Computed values

With Boltzmann equation in r2SCAN, we obtain for Li2MgSbScSn (space group P3m1) a share of the lattice thermal conductivity that is tunnelling between modes at 300 K by the Boltzmann equation in r2SCAN of 7.59 % and a mean width of the phonons, as a share of their frequency, at 300 K by the Boltzmann equation in r2SCAN of 5.60 %.
Calculations on gadolinium lutetium oxide (GdLu3O6) (space group Pm) with Boltzmann equation in r2SCAN yield a share of the lattice thermal conductivity that is tunnelling between modes at 300 K by the Boltzmann equation in r2SCAN of 11.43 % and a mean width of the phonons, as a share of their frequency, at 300 K by the Boltzmann equation in r2SCAN of 2.74 %.
With Boltzmann equation in r2SCAN+rVV10, we obtain for Se2TeZn3 (space group Cc) a share of the lattice thermal conductivity that is tunnelling between modes at 300 K by the Boltzmann equation in r2SCAN of 1.73 %, a ratio of the best direction's lattice thermal conductivity to the worst's at 300 K by the Boltzmann equation in r2SCAN of 1.15, a lattice thermal conductivity in its worst direction at 300 K by the Boltzmann equation in r2SCAN of 10.34 W/(m K), a mean width of the phonons, as a share of their frequency, at 300 K by the Boltzmann equation in r2SCAN of 1.02 % and a mean lattice thermal conductivity at 300 K by the Boltzmann equation in r2SCAN of 11.22 W/(m K).
Calculations on Hg2As3P (space group P21) with Boltzmann equation in r2SCAN yield a share of the lattice thermal conductivity that is tunnelling between modes at 300 K by the Boltzmann equation in r2SCAN of 17.00 %, a mean width of the phonons, as a share of their frequency, at 300 K by the Boltzmann equation in r2SCAN of 3.70 % and a mean lattice thermal conductivity at 300 K by the Boltzmann equation in r2SCAN of 0.60 W/(m K).
Calculations on nickel platinum sulfide (NiPtS2) (space group P42/m) with Boltzmann equation in r2SCAN yield a share of the lattice thermal conductivity that is tunnelling between modes at 300 K by the Boltzmann equation in r2SCAN of 0.72 % and a mean width of the phonons, as a share of their frequency, at 300 K by the Boltzmann equation in r2SCAN of 0.45 %.
Calculations on Mg2CdZnSe4 (space group I-42m) with Boltzmann equation in r2SCAN+rVV10 yield a share of the lattice thermal conductivity that is tunnelling between modes at 300 K by the Boltzmann equation in r2SCAN of 1.30 %, a ratio of the best direction's lattice thermal conductivity to the worst's at 300 K by the Boltzmann equation in r2SCAN of 1.21, a lattice thermal conductivity in its worst direction at 300 K by the Boltzmann equation in r2SCAN of 6.27 W/(m K), a mean width of the phonons, as a share of their frequency, in r2SCAN with dispersion forces at 300 K of 0.9 % and a mean lattice thermal conductivity at 300 K by the Boltzmann equation in r2SCAN of 7.16 W/(m K).
With Boltzmann equation in r2SCAN, we obtain for ordered NaInBiSb2.5As0.5 (space group Pm) a share of the lattice thermal conductivity that is tunnelling between modes at 300 K by the Boltzmann equation in r2SCAN of 8.96 %, a ratio of the best direction's lattice thermal conductivity to the worst's at 300 K by the Boltzmann equation in r2SCAN of 4.62, a lattice thermal conductivity in its worst direction at 300 K by the Boltzmann equation in r2SCAN of 0.36 W/(m K), a mean width of the phonons, as a share of their frequency, at 300 K by the Boltzmann equation in r2SCAN of 3.64 % and a mean lattice thermal conductivity at 300 K by the Boltzmann equation in r2SCAN of 0.94 W/(m K).
With Boltzmann equation in r2SCAN+rVV10, we obtain for defect chalcopyrite CdGa2Te4 (space group I-4) a share of the lattice thermal conductivity that is tunnelling between modes at 300 K by the Boltzmann equation in r2SCAN of 1.00 %, a ratio of the best direction's lattice thermal conductivity to the worst's at 300 K by the Boltzmann equation in r2SCAN of 1.16, a lattice thermal conductivity in its worst direction at 300 K by the Boltzmann equation in r2SCAN of 3.32 W/(m K), a mean width of the phonons, as a share of their frequency, at 300 K by the Boltzmann equation in r2SCAN of 1.00 % and a mean lattice thermal conductivity in r2SCAN with dispersion forces at 300 K of 3.49 W/(m K).
With Boltzmann equation in r2SCAN, we obtain for ordered Na1.5Li1.5As (space group P-3m1) a share of the lattice thermal conductivity that is tunnelling between modes at 300 K by the Boltzmann equation in r2SCAN of 16.00 %, a ratio of the best direction's lattice thermal conductivity to the worst's at 300 K by the Boltzmann equation in r2SCAN of 1.45, a lattice thermal conductivity in its worst direction at 300 K by the Boltzmann equation in r2SCAN of 1.37 W/(m K), a mean width of the phonons, as a share of their frequency, at 300 K by the Boltzmann equation in r2SCAN of 3.80 % and a mean lattice thermal conductivity in r2SCAN at 300 K of 1.78 W/(m K).
Calculations on Mg3Se2Te (space group Cc) with Boltzmann equation in r2SCAN+rVV10 yield a share of the lattice thermal conductivity that is tunnelling between modes at 300 K by the Boltzmann equation in r2SCAN of 1.19 %, a ratio of the best direction's lattice thermal conductivity to the worst's at 300 K by the Boltzmann equation in r2SCAN of 1.17, a lattice thermal conductivity in r2SCAN with dispersion forces at 300 K in the worst direction of 8.80 W/(m K), a mean width of the phonons, as a share of their frequency, at 300 K by the Boltzmann equation in r2SCAN of 0.71 % and a mean lattice thermal conductivity at 300 K by the Boltzmann equation in r2SCAN of 9.67 W/(m K).
With Boltzmann equation in r2SCAN, we obtain for delta-O3SiSr a share of the lattice thermal conductivity that is tunnelling between modes at 300 K by the Boltzmann equation in r2SCAN of 12.87 %, a ratio of the best direction's lattice thermal conductivity to the worst's at 300 K by the Boltzmann equation in r2SCAN of 1.71, a lattice thermal conductivity in its worst direction at 300 K by the Boltzmann equation in r2SCAN of 1.84 W/(m K), a mean width of the phonons, as a share of their frequency, at 300 K by the Boltzmann equation in r2SCAN of 2.16 % and a mean lattice thermal conductivity in r2SCAN at 300 K of 2.43 W/(m K).
With Boltzmann equation in r2SCAN+rVV10, we obtain for IPbTe4Tl3Zr (space group P21/c) a share of the lattice thermal conductivity that is tunnelling between modes at 300 K by the Boltzmann equation in r2SCAN of 38.02 %, a ratio of the best direction's lattice thermal conductivity to the worst's at 300 K by the Boltzmann equation in r2SCAN of 1.25, a lattice thermal conductivity in its worst direction at 300 K by the Boltzmann equation in r2SCAN of 0.46 W/(m K), a mean width of the phonons, as a share of their frequency, at 300 K by the Boltzmann equation in r2SCAN of 5.89 % and a mean lattice thermal conductivity in r2SCAN with dispersion forces at 300 K of 0.51 W/(m K).
Calculations on magnesium zirconium oxide (MgZr2O5) (space group Cmcm) with Boltzmann equation in r2SCAN yield a share of the lattice thermal conductivity that is tunnelling between modes at 300 K by the Boltzmann equation in r2SCAN of 4.73 %, a ratio of the best direction's lattice thermal conductivity to the worst's at 300 K by the Boltzmann equation in r2SCAN of 1.29, a lattice thermal conductivity in its worst direction at 300 K by the Boltzmann equation in r2SCAN of 8.06 W/(m K), a mean width of the phonons, as a share of their frequency, at 300 K by the Boltzmann equation in r2SCAN of 2.58 % and a mean lattice thermal conductivity in r2SCAN at 300 K of 9.5 W/(m K).
With Boltzmann equation in r2SCAN, we obtain for antiperovskite BiCa3N (space group Pm-3m) a share of the lattice thermal conductivity that is tunnelling between modes at 300 K by the Boltzmann equation in r2SCAN of 5.35 %, a ratio of the best direction's lattice thermal conductivity to the worst's at 300 K by the Boltzmann equation in r2SCAN of 1.00, a lattice thermal conductivity in its worst direction at 300 K by the Boltzmann equation in r2SCAN of 5.12 W/(m K), a mean width of the phonons, as a share of their frequency, at 300 K by the Boltzmann equation in r2SCAN of 2.07 % and a mean lattice thermal conductivity at 300 K by the Boltzmann equation in r2SCAN of 5.12 W/(m K).
With Boltzmann equation in r2SCAN+rVV10, we obtain for GeSbTe4Y (space group P21/m) a share of the lattice thermal conductivity that is tunnelling between modes at 300 K by the Boltzmann equation in r2SCAN of 5.00 %, a ratio of the best direction's lattice thermal conductivity to the worst's at 300 K by the Boltzmann equation in r2SCAN of 3.77, a lattice thermal conductivity in its worst direction at 300 K by the Boltzmann equation in r2SCAN of 0.80 W/(m K), a mean width of the phonons, as a share of their frequency, at 300 K by the Boltzmann equation in r2SCAN of 1.40 % and a mean lattice thermal conductivity at 300 K by the Boltzmann equation in r2SCAN of 2.17 W/(m K).
Calculations on ordered Zr0.5Ti0.5RuRhAl (space group R-3m) with Boltzmann equation in r2SCAN yield a share of the lattice thermal conductivity that is tunnelling between modes at 300 K by the Boltzmann equation in r2SCAN of 1.00 % and a mean width of the phonons, as a share of their frequency, at 300 K by the Boltzmann equation in r2SCAN of 0.40 %.